Computed values

formula, space group, system, theory, result, lab value
Ag4Zn7BeIn4Te16, I-4, -, HSEsol, volumetric mass density 5.91 g cm⁻³; energy relative to the most stable decomposition products 15 meV per atom, -
NaAlPo2, Ibam, no spin, r2SCAN+rVV10, volumetric mass density 6.24 g cm⁻³; E_coh per atom 3.02 eV per atom, -
Y2SeS, R3m, -, r²SCAN, volumetric mass density 5.23 g cm⁻³; energy relative to the most stable decomposition products 91 meV per atom; E_coh per atom 5.49 eV per atom; density of states at the Fermi level 0.34 per eV per atom, -
K2TeSe3, P21/c, -, r2SCAN+rVV10, volumetric mass density 3.55 g cm⁻³; energy relative to the most stable decomposition products 8 meV per atom; E_coh per atom 2.90 eV per atom, -
Nb3VO8, Cmmm, -, r2SCAN+U, volumetric mass density 5.49 g cm⁻³; energy relative to the most stable decomposition products 13 meV per atom, -
BiAuTe, C2/m, -, r2SCAN+rVV10, volumetric mass density 10.13 g cm⁻³; energy relative to the most stable decomposition products 129 meV per atom; E_coh per atom 2.98 eV per atom; density of states at the Fermi level 0.26 per eV per atom, -
tetragonal dimolybdenum nitride, -, nonmagnetic calculation, r²SCAN, volumetric mass density 9.53 g cm⁻³; E_coh per atom 5.67 eV per atom; density of states at the Fermi level 0.675 per eV per atom, "Mo2N (β, tetragonal, I41/amd): density = 9.3 g/cm³"
CaMn2Bi2, P21/m, -, r2SCAN+rVV10, volumetric mass density 7.26 g cm⁻³; energy relative to the most stable decomposition products 28 meV per atom; E_coh per atom 3.23 eV per atom, -
La3Pt2, R-3, -, r²SCAN, volumetric mass density 9.59 g cm⁻³; energy relative to the most stable decomposition products 11 meV per atom; E_coh per atom 5.68 eV per atom; density of states at the Fermi level 0.89 per eV per atom, -
Sr9Sn3O2, P-3m1, -, r2SCAN+rVV10, volumetric mass density 4.64 g cm⁻³; energy relative to the most stable decomposition products 47 meV per atom; E_coh per atom 3.76 eV per atom, -
VZnAl2, I4/mmm, -, r²SCAN, volumetric mass density 4.86 g cm⁻³; energy relative to the most stable decomposition products 67 meV per atom; E_coh per atom 3.53 eV per atom; density of states at the Fermi level 0.36 per eV per atom, -
tetragonal Ruddlesden-Popper Sr3Hf2O7, I4/mmm, -, r²SCAN, volumetric mass density 6.89 g cm⁻³; E_coh per atom 6.68 eV per atom, -
Ba3V4O13, C2/c, -, r2SCAN+U, volumetric mass density 4.05 g cm⁻³; energy relative to the most stable decomposition products 2 meV per atom, -
Cr3Rh5, Amm2, -, r²SCAN, volumetric mass density 10.28 g cm⁻³; energy relative to the most stable decomposition products 0 meV per atom; E_coh per atom 4.86 eV per atom; density of states at the Fermi level 0.80 per eV per atom, -
CuHf15O32, P1, -, PBE0, volumetric mass density 10.11 g cm⁻³; energy relative to the most stable decomposition products 84 meV per atom, -
FeCo2Sn2, Pmma, -, r²SCAN, volumetric mass density 8.86 g cm⁻³; energy relative to the most stable decomposition products 182 meV per atom; E_coh per atom 4.01 eV per atom; density of states at the Fermi level 0.57 per eV per atom, -
Ba3MnO5, I4/mcm, -, r2SCAN+U, volumetric mass density 5.83 g cm⁻³; energy relative to the most stable decomposition products 52 meV per atom, -
PbBi16Mg7O48, Fmmm, -, r2SCANh, volumetric mass density 8.07 g cm⁻³; energy relative to the most stable decomposition products 30 meV per atom, -
Nb4MoSn2Si, I4/mcm, -, r²SCAN, volumetric mass density 8.58 g cm⁻³; energy relative to the most stable decomposition products 42 meV per atom; E_coh per atom 5.63 eV per atom; density of states at the Fermi level 0.65 per eV per atom, -
Er5In2Sb2, Cmce, -, r2SCAN+rVV10, volumetric mass density 8.91 g cm⁻³; energy relative to the most stable decomposition products -11 meV per atom; density of states at the Fermi level 0.53 per eV per atom, -
Fe5CoGa6, Cmmm, -, r²SCAN, volumetric mass density 8.20 g cm⁻³; energy relative to the most stable decomposition products 59 meV per atom; E_coh per atom 3.84 eV per atom; density of states at the Fermi level 0.32 per eV per atom, -
BaSm2O4, Pnma, -, r²SCAN, volumetric mass density 7.19 g cm⁻³; energy relative to the most stable decomposition products -27 meV per atom, -
Ba3Al2Sn2, Immm, -, r²SCAN, volumetric mass density 4.62 g cm⁻³; energy relative to the most stable decomposition products -13 meV per atom; E_coh per atom 3.47 eV per atom; density of states at the Fermi level 0.35 per eV per atom, -
WC-type chromium monocarbide, -, -, r²SCAN, volumetric mass density 6.49 g cm⁻³; energy relative to the most stable decomposition products 89 meV per atom; E_coh per atom 5.47 eV per atom; density of states at the Fermi level 0.30 per eV per atom, -